Calculated properties

CaNi2PdZn2 (P-3m1)
functional: HSE03
volume per atom: 16.3 Å3/atom

Rh3CoGa2 (P2/m)
functional: r2SCAN meta-GGA
volume per atom: 13.3 Å3/atom

Co2AlSi3 (Pn-3m)
functional: PET-OMAD-S (machine-learned potential)
volume per atom: 12.9 Å3/atom

NiCu2Al (P4/mmm)
functional: PET-OMat-S (machine-learned potential)
volume per atom: 11.9 Å3/atom